Simulation summary

DFT-r2SCAN gives Rh<sub>2</sub>PtIn (#123) a density of states within about 0.4 eV of the Fermi level of 0.830 states/eV per atom.